amorphous InGaZnO4 of low density (5.53 g/cm³), H atom (of a hydroxyl; nearest O at 0.981 and 1.83 Å; its O has Zn at 1.93 Å (which has 4 O), Ga at 1.96 Å (5 O)) at interstitial H (charge -1; as a hydroxyl; nearest metals Ga at 2.4 Å, Zn at 2.5 Å, Zn at 2.5 Å, Zn at 2.9 Å and Ga at 3.1 Å)
functional: r2SCAN
remark: such values missed their lab check, which had only other elements; a learned potential made the glass; it may ionize in a larger cell; metals trap two of the electrons, and in HSE06 such forms are almost never as stable as charge +1; includes a lasting rearrangement of the glass
²H quadrupolar coupling constant (C_Q): 0.238 MHz
EFG asymmetry parameter η: 0.06